DFT results

Calculations on KZnMoF6 (space group Pmma) with r2SCAN yield a density of 3.87 g/cm³ and a cohesive energy of 4.18 eV/atom.